Computed values

formula & space group & system & theory & conduction band minimum below the vacuum level [eV] \\
\hline
monoclinic CdHgMgTe$_{3}$ (010) surface & No. 8 & d$_{slab}$ = 6.9 Å & SCAN+rVV10 & 3.8 \\